Calculated properties

When the (112̄0) Fe₇Co surface in P6̄m2, hexagonal (6.1 Å thick layer) is calculated with PBEsol (remark: doubtful), the magnetic moment is 1.00 Bohr magnetons per atom. We ran HSE03 on a two-dimensional structure of AgCrP₂S₆ in P2/c, monoclinic (1-layer) (remark: not the ground state) and found that its magnetic moment is 0.30 Bohr magnetons per atom. When MnFe₃ in P6₃/mmc, hexagonal is calculated with HSE06, the magnetic moment is 3.29 Bohr magnetons per atom. We ran HSE06 on the (100) MnFeAl₂ surface in I4̄m2, tetragonal (5.4 Å thick layer) and found that its magnetic moment is 1.58 Bohr magnetons per atom.